Within DFT-PBEsol, LaY₂Se₃ in Immm is found to have a formation enthalpy of -1.90 eV/atom. Within HSE06@PBE, In₃GaSe₃S in P3m1 is found to have a computed largest spacing between adjacent energy levels near the Fermi level of 1.139 eV and a computed highest occupied to lowest unoccupied eigenvalue gap of 1.139 eV. GeSi5 in Imm2 was studied in GFN1-xTB (tight binding), where its volume equals 22.4 Å³ per atom. Within HSE06@PBE, a freestanding sheet of AlSe in C2/m (1 ML) is found to have a VBM depth below vacuum of 5.51 eV. Within DFT-PBEsol, a selenium-for-phosphorus substitution (Se(P)) (4-fold site) in FeTi₂P₂Cl₂ in P1 (site fraction 1/8) is found to have a unit-cell edge length a of 3.373 Å, a length of lattice vector b of 5.969 Å, a lattice constant c of 6.521 Å and a mean dopant-site bond length (CN = 4) of 2.484 Å. A film, in (001) orientation, of RbBH₄ (roughly 10 angstroms thick, using the ordered phase's crystallographic axes, outermost hydrogen atoms replaced by chlorine) was studied in hybrid DFT (HSE06), where its computed direct band gap equals 2.415 eV. Within DFT (LDA), the (110) surface of zinc-blende CdS in F-43m (14.4 Å film) is found to have a surface energy γ of 0.60 J/m^2. Within DFT-PBE, a (001)-oriented Ta₂Nb₂Mo₂C₃ surface in C2/m (film thickness 20.9 Å) is found to have a work function Φ of 4.56 eV. a (001)-oriented rock-salt AlN surface (film thickness 4.0 Å) was studied in rVV10, where its surface energy γ equals 1.50 J/m^2. A neutral S-on-Se antisite in MgCdSSe in P3m1 (36-atom cell, from the pure elements) was studied in DFT-PBE, where its E_f equals -0.19 eV. Within DFT-PBEsol, a (010)-oriented InAl₂P₃ surface in Imm2 (film thickness 5.9 Å) is found to have a mean nearest-neighbour distance of 2.379 Å, an extent of the slab's atomic coordinates along the surface normal of 4.545 Å and a separation of the closest pair of atoms of 2.345 Å. Within PBE+D3(BJ), a sheet of BiSb3S3Te3 in Cm (2 layers) (remark: doubtful) is found to have an electron affinity of 4.60 eV. Within PBE+D3(BJ), a freestanding sheet of SbVSe₄ in P2/m (thickness of 2 layers) is found to have a cleavage energy of 0.50 J/m^2. A film, in (110) orientation, of AgSe (around 10 Å in thickness) was studied in DFT-PBE, where its unit-cell edge length a equals 4.218 Å, its length of lattice vector b equals 5.965 Å, its mean nearest-neighbour distance equals 2.542 Å and its out-of-plane distance between the outermost atoms equals 8.848 Å. a (110)-oriented ordered Sc₀.₅Al₀.₅N surface in P4/mmm (film thickness 10.7 Å) was studied in DFT (r2SCAN), where its computed band gap Eg equals 1.73 eV. Within PET-MAD-S 1.6 (machine-learned potential), Zr₂Rh₂BiSb in R3m is found to have a volume of 21.3 Å³ per atom. Sn₆Ge₂SSe₅Te₂ in Pm was studied in rev-vdW-DF2, where its formation enthalpy equals -0.36 eV/atom. Within DFT-PBE, a film, in (110) orientation, of InBi (approximately 10 Å thick, with As on the outermost Bi sites) is found to have a mean nearest-neighbour distance of 2.777 Å, an out-of-plane distance between the outermost atoms of 7.163 Å and a first-neighbor distance from a substitutional site to the film's host atoms of 2.681 Å. An antimony-for-tellurium substitution (Sb(Te)) in WTiS₂Te₂ in P6̄m2 (site fraction 1/8) was studied in PBE+D3(BJ), where its near-Fermi-level density of states (DOS, window half-width ≈ 0.4 eV) equals 0.450 states/eV per atom, its spin polarization near EF equals 3.92 %, its cell spin magnetic moment equals 0.848 μ_B and its largest single-site spin moment (m_max) equals 0.127 μ_B. a (010)-oriented TaNbAsP surface in Imm2 (film thickness 3.4 Å) was studied in PW91, where its VBM depth below vacuum equals 4.92 eV. Within PW91, W₂B in I4/mcm (remark: doubtful: it includes the strain energy of another functional's geometry) is found to have a formation enthalpy of -0.25 eV/atom. Measurements on it find a formation enthalpy of -0.301 eV/atom (single crystal). A cobalt-for-ruthenium substitution (Co(Ru)) (site 3 of 5) in MoRu₄ in P6̄m2 (x_Co = 4.17%) was studied in DFT (LDA), where its near-Fermi-level density of states (DOS, window half-width ≈ 0.4 eV) equals 0.940 states/eV per atom. Within DFT (LDA), a (112̄0)-oriented ordered GaP₀.₆As₀.₄ surface in R3m (film thickness 5.9 Å) is found to have a VBM depth below vacuum of 5.37 eV. Within PBE+U, Ga substituting for Zn (site 2 of 5) in Cd2Zn5STe6 in R3m (6.67% Ga) (remark: doubtful: the moment doesn't fit the electron count, so bands are partly filled on this k-mesh) is found to have a cell spin magnetic moment of 0.840 μ_B and a largest single-site spin moment (m_max) of 0.199 μ_B.